| compound | symmetry | system | theory | frequency of the lowest Γ-point optical mode (negative values denote imaginary frequencies) [cm-1] |
|---|---|---|---|---|
| half-Heusler ScPtSb | F-43m | - | r2SCAN | 153.7 |
| 4H-germanium | - | +2.25% biaxial strain in the (0001) plane, other dimensions held | CHGNet 0.3.0 (machine-learned potential) | 21.75 |
| cesium potassium manganese fluoride CsKMnF₆ | #216 | - | MACE-MPA-0 (machine-learned potential) | 61.03 |
| Ga₄SSe₂Te | #156 | -3% biaxial strain in the (0001) plane | PET-MAD-S 1.6+D3(BJ) (machine-learned potential) | 18.78 |